Calculated properties

Rb$_2$HgO$_2$(110) [I4/mmm] contacted by Al(100) [Fm-3m], coincidence cell 3 by r2SCAN+rVV10 with HSE06 band edges (remark: this method failed a lab check: a barrier's change between two metals on one substrate) -> barrier height Φ$_{Bn}$ 0.837 eV, barrier height Φ$_{Bp}$ 2.56 eV
MgS(100) [Fm-3m] contacted by NdZn(100) [Pm-3m] by r2SCAN+rVV10 with HSE06 band edges (remark: this method failed a lab check: a barrier's change between two metals on one substrate; 4f levels left out) -> barrier height Φ$_{Bn}$ 0.870 eV, barrier height Φ$_{Bp}$ 2.96 eV
CoSi$_2$(110)/ML MoTe$_2$ contact by r2SCAN+rVV10 with HSE06 band edges (remark: this method failed a lab check: a barrier's change between two contacts, against spectra) -> barrier height Φ$_{Bn}$ 0.516 eV, barrier height Φ$_{Bp}$ 0.859 eV
HfO$_2$(100) [Pca2$_1$] contacted by HfB$_2$(11-20) [P6/mmm] by r2SCAN+rVV10 with HSE06 band edges (remark: this method failed a lab check: a barrier's change between two metals on one substrate) -> barrier height Φ$_{Bn}$ 2.15 eV, barrier height Φ$_{Bp}$ 3.89 eV
PtO$_2$(110) [Pnnm] contacted by IrO$_2$(110) [P4$_2$/mnm] by r2SCAN+rVV10 with HSE06 band edges (remark: this method failed a lab check: a barrier's change between two metals on one substrate) -> barrier height Φ$_{Bn}$ 0.675 eV, barrier height Φ$_{Bp}$ 1.44 eV
Hf(0001)/ML GaS contact by r2SCAN+rVV10 with HSE06 band edges (remark: the sheet didn't stay whole; this method failed a lab check: a barrier's change between two contacts, against spectra) -> barrier height Φ$_{Bn}$ 1.51 eV, barrier height Φ$_{Bp}$ 1.77 eV
MgS(100) [Fm-3m] contacted by ThNi$_2$(10-11) [P6/mmm] by r2SCAN+rVV10 with HSE06 band edges (remark: this method failed a lab check: a barrier's change between two metals on one substrate) -> barrier height Φ$_{Bn}$ 1.05 eV, barrier height Φ$_{Bp}$ 2.78 eV
Ca$_3$PN(100) [Pm-3m] contacted by InBi(001) [P4/nmm] by r2SCAN+rVV10 with HSE06 band edges (remark: this method failed a lab check: a barrier's change between two metals on one substrate) -> barrier height Φ$_{Bn}$ 1.31 eV, barrier height Φ$_{Bp}$ 0.313 eV
P63/mmc Nb2GaC(0001) on R-3m RbErS2(0001) by r2SCAN+rVV10 with HSE06 band edges (remark: this method failed a lab check: a barrier's change between two metals on one substrate; 4f levels left out) -> barrier height Φ$_{Bn}$ 2.89 eV, barrier height Φ$_{Bp}$ 0.273 eV
Fm-3m TiN(100) on Pmn21 Cu2ZnSiS4(010) by r2SCAN+rVV10 with HSE06 band edges (remark: this method failed a lab check: a barrier's change between two metals on one substrate) -> barrier height Φ$_{Bn}$ 0.503 eV, barrier height Φ$_{Bp}$ 2.20 eV
Fm-3m Yb(110) on Pnma GdScO3(100) by r2SCAN+rVV10 with HSE06 band edges (remark: this method failed a lab check: a barrier's change between two metals on one substrate; 4f levels left out) -> barrier height Φ$_{Bn}$ 1.88 eV, barrier height Φ$_{Bp}$ 4.40 eV
HfO$_2$(−111) (baddeleyite structure)–Nb(110) interface by r2SCAN+rVV10 with HSE06 band edges -> barrier height Φ$_{Bn}$ 1.66 eV
Bi$_4$O$_7$(010) [P-1] contacted by HfTe$_5$(010) [Cmcm] by r2SCAN+rVV10 with HSE06 band edges (remark: this method failed a lab check: a barrier's change between two metals on one substrate) -> barrier height Φ$_{Bn}$ 1.41 eV, barrier height Φ$_{Bp}$ 0.678 eV
Pnma Co2Si(001) on P-3m1 BaMg2Sb2(10-11) by r2SCAN+rVV10 with HSE06 band edges (remark: this method failed a lab check: a barrier's change between two metals on one substrate) -> barrier height Φ$_{Bn}$ 0.631 eV, barrier height Φ$_{Bp}$ 0.535 eV
La$_2$O$_2$S(01-11) [P-3m1] contacted by Cs(110) [Im-3m] by r2SCAN+rVV10 with HSE06 band edges (remark: this method failed a lab check: a barrier's change between two metals on one substrate) -> barrier height Φ$_{Bn}$ 0.389 eV, barrier height Φ$_{Bp}$ 3.69 eV
Pnnm NiSb2(101) on Fd-3m Ge(100) by r2SCAN+rVV10 with HSE06 band edges (remark: this method failed a lab check: a barrier's change between two metals on one substrate) -> barrier height Φ$_{Bn}$ 0.714 eV, barrier height Φ$_{Bp}$ -0.0428 eV
HfO$_2$(010) [Pbca] contacted by Ta$_2$C(10-10) [P-3m1] by r2SCAN+rVV10 with HSE06 band edges (remark: this method failed a lab check: a barrier's change between two metals on one substrate) -> barrier height Φ$_{Bn}$ 1.60 eV, barrier height Φ$_{Bp}$ 4.40 eV
W on top of SiGe(001) by r2SCAN with HSE06 band edges -> barrier height Φ$_{Bn}$ 0.692 eV, barrier height Φ$_{Bp}$ 0.342 eV
ZnTe(100) [F-43m] contacted by NbN(100) [Fm-3m] by r2SCAN+rVV10 with HSE06 band edges (remark: this method failed a lab check: a barrier's change between two metals on one substrate) -> barrier height Φ$_{Bn}$ 0.808 eV, barrier height Φ$_{Bp}$ 1.23 eV
SiO$_2$(100) [I-42d] contacted by ScS(100) [Fm-3m] by r2SCAN+rVV10 with HSE06 band edges (remark: this method failed a lab check: a barrier's change between two metals on one substrate) -> barrier height Φ$_{Bn}$ 3.30 eV, barrier height Φ$_{Bp}$ 4.53 eV
ZnCN$_2$(110) [I-42d] contacted by LiPd(10-10) [P-6m2] by r2SCAN+rVV10 with HSE06 band edges (remark: this method failed a lab check: a barrier's change between two metals on one substrate) -> barrier height Φ$_{Bn}$ 2.71 eV, barrier height Φ$_{Bp}$ 2.21 eV
SiO$_2$(101) [I-42d] contacted by Cu(111) [Fm-3m] by r2SCAN+rVV10 with HSE06 band edges (remark: this method failed a lab check: a barrier's change between two metals on one substrate) -> barrier height Φ$_{Bn}$ 3.26 eV, barrier height Φ$_{Bp}$ 4.57 eV [experiment: Cu on SiO2: Schottky barrier for electrons 3.8 eV (metal Fermi level to SiO2 conduction band edge, MOS structure)]
a-Al$_{0.9}$Pr$_{0.1}$O$_{1.5}$/GaN insulator-semiconductor interface by r2SCAN with hybrid band edges (remark: a learned potential made the glass; this method failed a lab check: barrier for electrons; 4f levels left out) -> conduction band discontinuity (insulator relative to the semiconductor) 2.64 eV
HfO$_2$(−111) (baddeleyite structure)–CoAl(110) interface by r2SCAN+rVV10 with HSE06 band edges -> barrier height Φ$_{Bn}$ 1.98 eV